Crystal	Case	Functional	Shortest Si_ads–Rh_surf bond distance [angstrom]
SiH<sub>4</sub>(ads) on clean Rh(111)	coverage 1.01 per nm², reacted: split into SiH (on Rh) and 3 × H (on Rh), 3 Si-H bonds opened	RPBE	2.30